First-principles data

We ran r²SCAN+rVV10 with HSE06 band edges on matlockite-type PbBrF(001) with a rock-salt MgO(100) overlayer and found that its valence band offset Ev(MgO) − Ev(PbBrF) is 1.29 eV and its conduction band offset Ec(MgO) − Ec(PbBrF) is 4.72 eV.

When cubic AlAs(110) with a cubic SrTiO3(110) overlayer is calculated with r²SCAN+rVV10 with HSE06 band edges, the valence band offset Ev(SrTiO3) − Ev(AlAs) is -3.18 eV and the conduction band offset Ec(SrTiO3) − Ec(AlAs) is -1.83 eV.

When rock-salt NiO(100) with a tetragonal AlInAs2(001) [zincblende (100)] overlayer is calculated with r²SCAN+rVV10 with HSE06 band edges, the valence band offset Ev(AlInAs2) − Ev(NiO) is 1.49 eV and the conduction band offset Ec(AlInAs2) − Ec(NiO) is -1.74 eV.

When hexagonal Si3N4(10-10) with a monoclinic Gd3BiO3(100) overlayer is calculated with r²SCAN+rVV10 with HSE06 band edges (remark: 4f levels left out), the valence band offset Ev(Gd3BiO3) − Ev(Si3N4) is 3.18 eV and the conduction band offset Ec(Gd3BiO3) − Ec(Si3N4) is -1.99 eV.

We ran r²SCAN+rVV10 with HSE06 band edges on tetragonal Ca3BN3(110) with a trigonal SiO2(10-10) overlayer and found that its valence band offset Ev(SiO2) − Ev(Ca3BN3) is -4.96 eV and its conduction band offset Ec(SiO2) − Ec(Ca3BN3) is 1.61 eV.

When Fm-3m CaF2(110) on F-43m SiC(110) is calculated with r²SCAN+rVV10 with HSE06 band edges, the valence band offset Ev(CaF2) − Ev(SiC) is -5.23 eV and the conduction band offset Ec(CaF2) − Ec(SiC) is 2.04 eV.

We ran r²SCAN+rVV10 with HSE06 band edges on trigonal SrMg2As2(0001) with a trigonal AgScSe2(10-10) overlayer and found that its valence band offset Ev(AgScSe2) − Ev(SrMg2As2) is -0.0848 eV and its conduction band offset Ec(AgScSe2) − Ec(SrMg2As2) is -0.592 eV.

We ran r²SCAN+rVV10 with HSE06 band edges on cubic CsCl(110) with a tetragonal KrF2(101) overlayer, coincidence cell 3 and found that its valence band offset Ev(KrF2) − Ev(CsCl) is -2.71 eV and its conduction band offset Ec(KrF2) − Ec(CsCl) is -4.66 eV.

We ran r²SCAN+rVV10 with HSE06 band edges on Fm-3m Na2Te(111) on P63/mmc MoTe2(0001) and found that its valence band offset Ev(Na2Te) − Ev(MoTe2) is 0.104 eV and its conduction band offset Ec(Na2Te) − Ec(MoTe2) is 1.62 eV.

We ran r²SCAN+rVV10 with HSE06 band edges on I4/mmm BaO2(110) on P42/mnm TiO2(110) and found that its valence band offset Ev(BaO2) − Ev(TiO2) is 1.74 eV and its conduction band offset Ec(BaO2) − Ec(TiO2) is 2.23 eV.

When tetragonal SnO2(110) with a cubic NaCl(110) overlayer is calculated with r²SCAN+rVV10 with HSE06 band edges, the valence band offset Ev(NaCl) − Ev(SnO2) is 0.121 eV and the conduction band offset Ec(NaCl) − Ec(SnO2) is 3.95 eV.

We ran r²SCAN+rVV10 with HSE06 band edges on orthorhombic Sr2Nb2O7(010) with a cubic PbTiO3(110) overlayer and found that its valence band offset Ev(PbTiO3) − Ev(Sr2Nb2O7) is 1.99 eV and its conduction band offset Ec(PbTiO3) − Ec(Sr2Nb2O7) is 0.649 eV.

When tetragonal CuGaS2(110) with a monoclinic Cu2SnS3(010) overlayer is calculated with r²SCAN+rVV10 with HSE06 band edges, the valence band offset Ev(Cu2SnS3) − Ev(CuGaS2) is 0.641 eV and the conduction band offset Ec(Cu2SnS3) − Ec(CuGaS2) is -0.940 eV.

When I4122 CdAs2(100) on Cmce FeSi2(010) is calculated with r²SCAN+rVV10 with HSE06 band edges, the valence band offset Ev(CdAs2) − Ev(FeSi2) is -0.521 eV and the conduction band offset Ec(CdAs2) − Ec(FeSi2) is -1.23 eV.

When monoclinic Ga4GeO8(001) with a cubic CdS(100) overlayer, coincidence cell 2 is calculated with r²SCAN+rVV10 with HSE06 band edges, the valence band offset Ev(CdS) − Ev(Ga4GeO8) is 1.33 eV and the conduction band offset Ec(CdS) − Ec(Ga4GeO8) is -0.809 eV.

We ran r²SCAN+rVV10 with HSE06 band edges on orthorhombic InOF(101) with a SiC(110) (F-43m) overlayer and found that its valence band offset Ev(SiC) − Ev(InOF) is 1.35 eV and its conduction band offset Ec(SiC) − Ec(InOF) is 0.434 eV.

We ran r²SCAN+rVV10 with HSE06 band edges on tetragonal BaMoO4(001) with a tetragonal Bi2OS2(001) overlayer and found that its valence band offset Ev(Bi2OS2) − Ev(BaMoO4) is 2.70 eV and its conduction band offset Ec(Bi2OS2) − Ec(BaMoO4) is -1.88 eV.

When hexagonal CuAlO2(10-10) with a cubic InP(110) overlayer, coincidence cell 2 is calculated with r²SCAN+rVV10 with HSE06 band edges, the valence band offset Ev(InP) − Ev(CuAlO2) is 1.11 eV and the conduction band offset Ec(InP) − Ec(CuAlO2) is -1.01 eV.

When orthorhombic Ba2ZnAs2(010) with a monoclinic ZnWO4(010) overlayer, coincidence cell 2 is calculated with r²SCAN+rVV10 with HSE06 band edges, the valence band offset Ev(ZnWO4) − Ev(Ba2ZnAs2) is -3.34 eV and the conduction band offset Ec(ZnWO4) − Ec(Ba2ZnAs2) is -0.108 eV.

When cubic InSb(110) with an orthorhombic Ag2BaSnS4(001) overlayer is calculated with r²SCAN+rVV10 with HSE06 band edges, the valence band offset Ev(Ag2BaSnS4) − Ev(InSb) is -0.369 eV and the conduction band offset Ec(Ag2BaSnS4) − Ec(InSb) is 0.863 eV.

We ran r²SCAN+rVV10 with HSE06 band edges on rhombohedral BaTiO3(11-20) with an orthorhombic CoAsS(120) overlayer and found that its valence band offset Ev(CoAsS) − Ev(BaTiO3) is 2.03 eV and its conduction band offset Ec(CoAsS) − Ec(BaTiO3) is 0.147 eV.

When Fm-3m MgO(100) on F-43m ScNiSb(110) is calculated with r²SCAN+rVV10 with HSE06 band edges, the valence band offset Ev(MgO) − Ev(ScNiSb) is -4.11 eV and the conduction band offset Ec(MgO) − Ec(ScNiSb) is 2.23 eV.

When cubic InP(110) with an orthorhombic Cs2P3(100) overlayer is calculated with r²SCAN+rVV10 with HSE06 band edges, the valence band offset Ev(Cs2P3) − Ev(InP) is 1.18 eV and the conduction band offset Ec(Cs2P3) − Ec(InP) is 1.19 eV.

We ran r²SCAN+rVV10 with HSE06 band edges on P212121 BaSiO3(001) on C2/m Ga2O3(100) and found that its valence band offset Ev(BaSiO3) − Ev(Ga2O3) is -0.185 eV and its conduction band offset Ec(BaSiO3) − Ec(Ga2O3) is 2.11 eV.

We ran r²SCAN+rVV10 with HSE06 band edges on cubic Lu2O3(110) with a perovskite GdGaO3(100) overlayer (remark: 4f levels left out) and found that its valence band offset Ev(GdGaO3) − Ev(Lu2O3) is -1.41 eV and its conduction band offset Ec(GdGaO3) − Ec(Lu2O3) is -1.30 eV.

When P-3m1 MgO2H2(0001) on Fm-3m SrF2(111) is calculated with r²SCAN+rVV10 with HSE06 band edges, the valence band offset Ev(MgO2H2) − Ev(SrF2) is 3.26 eV and the conduction band offset Ec(MgO2H2) − Ec(SrF2) is 0.738 eV.

When TiO2(100) (P4_2/mnm) with a tetragonal HgCdTe2(001) [zincblende (100)] overlayer is calculated with r²SCAN+rVV10 with HSE06 band edges, the valence band offset Ev(HgCdTe2) − Ev(TiO2) is 2.80 eV and the conduction band offset Ec(HgCdTe2) − Ec(TiO2) is -0.146 eV.

When pyrochlore Ca2Ta2O7(110) with a fluorite CaF2(110) overlayer is calculated with r²SCAN+rVV10 with HSE06 band edges, the valence band offset Ev(CaF2) − Ev(Ca2Ta2O7) is -3.57 eV and the conduction band offset Ec(CaF2) − Ec(Ca2Ta2O7) is 2.21 eV.

When fluorite-type HgF2(100) with a tetragonal HfO2(001) overlayer is calculated with r²SCAN+rVV10 with HSE06 band edges, the valence band offset Ev(HfO2) − Ev(HgF2) is 0.687 eV and the conduction band offset Ec(HfO2) − Ec(HgF2) is 4.51 eV.

When cubic InP(100) with a cubic BaF2(110) overlayer, coincidence cell 4 is calculated with r²SCAN+rVV10 with HSE06 band edges, the valence band offset Ev(BaF2) − Ev(InP) is -4.98 eV and the conduction band offset Ec(BaF2) − Ec(InP) is 2.47 eV.

When P63/mmc AgCoO2(0001) on P42/mnm SnO2(101) is calculated with r²SCAN+rVV10 with HSE06 band edges, the valence band offset Ev(AgCoO2) − Ev(SnO2) is 1.56 eV and the conduction band offset Ec(AgCoO2) − Ec(SnO2) is 1.50 eV.

When trigonal BaZnO2(01-12) with a cubic PbS(100) overlayer is calculated with r²SCAN+rVV10 with HSE06 band edges, the valence band offset Ev(PbS) − Ev(BaZnO2) is 1.79 eV and the conduction band offset Ec(PbS) − Ec(BaZnO2) is -1.75 eV.